DFT results

## Ta5Mn4Ni (P4/mmm)
MACE-MPA-0 (machine-learned potential) results
Voigt–Reuss–Hill shear modulus: 89.22 GPa
Young's modulus E in the Hill approximation: 237.1 GPa
c11: 389.8 GPa
c12: 168.5 GPa
c13: 170.6 GPa
c33: 295.7 GPa

## HfTaAl (P63/mmc)
MACE-MPA-0 (machine-learned potential) results
Voigt–Reuss–Hill shear modulus: 70.09 GPa
Young's modulus E in the Hill approximation: 184.6 GPa
c11: 272.4 GPa
c12: 149.3 GPa
c13: 79.98 GPa
c33: 347.0 GPa

## MgInF₅ (Immm, #71)
PET-MAD-S 1.6 (machine-learned potential) results
Voigt–Reuss–Hill shear modulus: 41.34 GPa
Young's modulus E in the Hill approximation: 107.0 GPa
Hill-averaged Poisson ratio: 0.294
v_L (polycrystal): 5.899 km/s
polycrystalline transverse sound velocity: 3.187 km/s
Debye temperature from elastic wave velocities: 443.1 K

## HfCo₃Si₄ (Pm, #6)
PET-OMat-S (machine-learned potential) results
remark: doubtful: it relaxed to a cell whose proportions differ from the given one's by over 8%
Voigt–Reuss–Hill shear modulus: 52.38 GPa
Young's modulus E in the Hill approximation: 141.6 GPa
Hill-averaged Poisson ratio: 0.352
v_L (polycrystal): 5.656 km/s
polycrystalline transverse sound velocity: 2.705 km/s
Debye temperature from elastic wave velocities: 379.8 K

## VNiPd (Pmmn, #59)
PET-OMat-S (machine-learned potential) results
Voigt–Reuss–Hill shear modulus: 74.70 GPa
Young's modulus E in the Hill approximation: 198.2 GPa
Hill-averaged Poisson ratio: 0.327
v_L (polycrystal): 5.617 km/s
polycrystalline transverse sound velocity: 2.849 km/s
Debye temperature from elastic wave velocities: 404.4 K

## ordered Cs₀.₅Rb₀.₅O (C2/c, #15)
SevenNet-l3i5 (machine-learned potential) results
Voigt–Reuss–Hill shear modulus: 10.83 GPa
Young's modulus E in the Hill approximation: 28.42 GPa
Hill-averaged Poisson ratio: 0.312
v_L (polycrystal): 3.079 km/s
polycrystalline transverse sound velocity: 1.610 km/s
Debye temperature from elastic wave velocities: 183.7 K

## HgZn3S3Te (R3m)
PET-MAD-S 1.6 (machine-learned potential) results
Voigt–Reuss–Hill shear modulus: 22.44 GPa
Young's modulus E in the Hill approximation: 59.88 GPa
c11: 89.83 GPa
c12: 39.52 GPa
c13: 42.64 GPa
c33: 118.0 GPa

## Ni₂Pt₇ (Fmmm, #69)
r2SCAN results
remark: doubtful: the result may have an error that comes from the set-up or the analysis
Voigt–Reuss–Hill shear modulus: 60.91 GPa
Young's modulus E in the Hill approximation: 169.1 GPa

## TaCu5Au4 (C2/m)
EAM (force field) results
Voigt–Reuss–Hill shear modulus: 30.45 GPa
Young's modulus E in the Hill approximation: 84.75 GPa
Hill-averaged Poisson ratio: 0.392
v_L (polycrystal): 3.392 km/s
polycrystalline transverse sound velocity: 1.431 km/s
Debye temperature from elastic wave velocities: 198.2 K

## Mg₅ZnSSe₅ (R3, #146)
PET-MAD-S 1.6 (machine-learned potential) results
Voigt–Reuss–Hill shear modulus: 18.24 GPa
Young's modulus E in the Hill approximation: 48.91 GPa
c11: 78.11 GPa
c12: 41.08 GPa
c13: 35.31 GPa
c33: 81.00 GPa

## In₄PAsSb₂ (C2, #5)
PET-OMat-S (machine-learned potential) results
Voigt–Reuss–Hill shear modulus: 22.65 GPa
Young's modulus E in the Hill approximation: 57.94 GPa
maximum phonon frequency at Γ (simulation cell): 266.6 cm-1
energy difference ΔE with respect to the P4̄m2 ordered configuration: -3.839 meV per atom
Hill-averaged Poisson ratio: 0.279
empirically estimated Vickers hardness: 3.420 GPa

## FeZn₂Al₆ (P6̄2m, #189)
PET-OMat-S (machine-learned potential) results
Voigt–Reuss–Hill shear modulus: 35.69 GPa
Young's modulus E in the Hill approximation: 93.80 GPa
c11: 157.7 GPa
c12: 58.10 GPa
c13: 56.44 GPa
c33: 111.1 GPa

## Au₂SnS₂Se (Cmc2₁, #36)
r2SCAN results
Voigt–Reuss–Hill shear modulus: 7.73 GPa
Young's modulus E in the Hill approximation: 20.02 GPa
Hill-averaged Poisson ratio: 0.294
v_L (polycrystal): 1.997 km/s
polycrystalline transverse sound velocity: 1.078 km/s

## Sc₈Co₄SnSb₃ (Cm, #8)
PET-OMat-S (machine-learned potential) results
Voigt–Reuss–Hill shear modulus: 39.15 GPa
Young's modulus E in the Hill approximation: 101.6 GPa
Hill-averaged Poisson ratio: 0.298
v_L (polycrystal): 4.854 km/s
polycrystalline transverse sound velocity: 2.604 km/s
Debye temperature from elastic wave velocities: 322.2 K

## Mn₄Co₈Ge₃Si (R3̄m, #166)
PET-OMat-S (machine-learned potential) results
Voigt–Reuss–Hill shear modulus: 90.34 GPa
Young's modulus E in the Hill approximation: 235.7 GPa
c11: 349.4 GPa
c12: 139.8 GPa
c13: 113.4 GPa
c33: 376.0 GPa

## Ag2HgGeTe4 (Pmn21)
MACE-MPA-0 (machine-learned potential) results
Voigt–Reuss–Hill shear modulus: 10.72 GPa
Young's modulus E in the Hill approximation: 28.97 GPa
Hill-averaged Poisson ratio: 0.352
v_L (polycrystal): 2.755 km/s
polycrystalline transverse sound velocity: 1.317 km/s
Debye temperature from elastic wave velocities: 136.7 K